DFT results

[rev-vdW-DF2] Mo(HN(CH3)2)(N(CH3)2)(NH2) adsorbed on Mo/N-terminated β-Mo2N(001) (remark: this method missed its lab check): formation energy referenced to solid Mo and gas-phase CH4, NH3 and H2 = 0.94 eV